First-principles data

compound, space group, case, experiment, method, remark, result
Cd6Hg2MgZnSe10, P1, -, -, PBE, doubtful: it includes the strain energy of another functional's geometry, energy of mixing from Cd3HgZnSe5 and Cd3HgMgSe5 in the Cm structure 0.006 meV/atom
ThOSe, P4/nmm, "(100) surface, 4.0 Å film", -, PBEsol, -, surface energy 0.65 J/m²
BiSb3Te6, Cm, -, -, r²SCAN, -, density of states within about 0.4 eV of the Fermi level 0.128 states/eV per atom
ordered InP0.6Sb0.4(100) surface, No. 119, 8.7 Å thick, -, PBEsol, -, mean distance to the nearest neighbour 2.592 Å; distance between the film's outermost nuclei 7.992 Å; shortest distance between two atoms 2.511 Å
rhombohedral graphite (C), R-3m, "sheet, 4 layers", -, PET-OMAD-S (machine-learned potential), doubtful: it includes the strain energy of another functional's geometry, cleavage energy -0.04 J/m²
LaYGeI2, No. 160, "free-standing 2D crystal, layer number N = 1", -, revPBE, doubtful, electron affinity 4.41 eV
WPt(001) surface, No. 51, 19.9 Å thick, -, rev-vdW-DF2, doubtful: it includes the strain energy of another functional's geometry, surface energy 2.66 J/m²
GeSi2, Imm2, "(100) surface, 7.8 Å film, hydrogen-capped", -, HSE06@PBE, -, ionization energy 4.99 eV
WTiO4, No. 44, -, -, PBE, -, magnetic moment 0.26 μB per atom
4H-SnS2, No. 186, "free-standing 2D crystal, layer number N = 1", "bulk SnS2 (CdI2 type (C6), P-3m1): smallest direct gap 2.88 eV (direct transition, optical absorption)", PBE+D3(BJ), -, computed smallest direct gap 1.818 eV
Ga2TeSe, P3m1, "sheet, 3 layers", -, MACE-MPA-0+D3(BJ) (machine-learned potential), -, cleavage energy 0.37 J/m²
InGaPAs, No. 156, "neutral arsenic-site vacancy (site 3 of 3), 36-site supercell, all Δμ = 0 relative to the elemental phases", -, PET-OMat-S (machine-learned potential), -, formation energy 1.54 eV
In2Si2O7, C2/m, -, -, PBEsol, -, mean distance from Si to its 4 nearest neighbours 1.637 Å
BiSb3Se3Te3, -, "neutral Se vacancy (next to 2 Bi and 4 Sb) in a sheet, 20-atom cell", -, PBEsol, doubtful, ionization energy 4.41 eV
TiSiO4, No. 65, -, -, PBEsol, -, lattice constant a 6.252 Å; lattice constant b 6.307 Å; lattice constant c 2.793 Å; density 4.220 g/cm³; mean distance to the nearest neighbour 1.831 Å; shortest distance between two atoms 1.814 Å
Mg2AgAu, P4/mmm, -, -, PBE+D4, doubtful: the cell and its end members may not have kept one structure, energy of mixing from MgAu and MgAg in the Pm-3m structure -4.637 meV/atom
Sc2In, P63/mmc, "(10-10) surface, 4.3 Å film", -, PBEsol, -, surface energy 1.46 J/m²
RbC8(10-10) surface, No. 191, 12.9 Å thick, -, LDA, -, work function 2.64 eV
half-Heusler LiZnAs, -, -, -, PBE, -, volume 18.0 Å³ per atom
Ni2TlSe2(101) surface, No. 139, 11.0 Å thick, -, r²SCAN, doubtful: it includes the strain energy of another functional's geometry, surface energy 0.39 J/m²
TiW2(100) surface, No. 12, 3.9 Å thick, -, r²SCAN, -, density of states within about 0.2 eV of the Fermi level 1.131 states/eV per atom
Cr2Br3Cl3, -, sheet, -, PBEsol, -, formation energy -1.06 eV per atom
ordered GaP0.2As0.8, No. 8, "antimony atom occupying an arsenic lattice site (site 3 of 4), site fraction 1/12", "undoped GaP0.2As0.8 (alloy, F-43m): band gap 1.65 eV (300 K, direct, electroreflectance)", PBE, -, computed widest gap near the Fermi level 0.558 eV; computed gap between filled and empty levels 0.558 eV
Ga4N3P, No. 156, "tin atom occupying a phosphorus lattice site, site fraction 1/4", -, PBE, -, density of states within about 0.4 eV of the Fermi level 0.128 states/eV per atom